Calculated properties

1. Si-N cleavage reaction in the SiN_x wet etch by aqueous HF (model cluster Si(NH2)2F-NHSiH3), 6 additional explicit H₂O, etchant at 1 mol L⁻¹, associative reaction path: ωB97M-V/SMD//B3LYP-D4 (remark: this method missed its lab check) electronic energy of the sixth intermediate relative to the separated reactants (adduct) -130.3 kJ/mol, electronic energy of the seventh transition state relative to the separated reactants (Si-N breaks) -111.8 kJ/mol, product complex (PC) electronic energy relative to infinitely separated reactants -189.2 kJ/mol
2. aqueous cleavage of the Si-N bond of Si(NH2)2(OH)-NHSiH3 (a cluster model of silicon nitride) by acetic acid, 3 additional explicit H₂O, etchant at 1 mol L⁻¹, associative reaction path: ωB97M-V/SMD//B3LYP-D4 (remark: this method missed its lab check) electronic energy of the sixth intermediate relative to the separated reactants (adduct) -81.3 kJ/mol, electronic energy of the seventh transition state relative to the separated reactants (Si-N breaks) -60.5 kJ/mol, product complex (PC) electronic energy relative to infinitely separated reactants -116.5 kJ/mol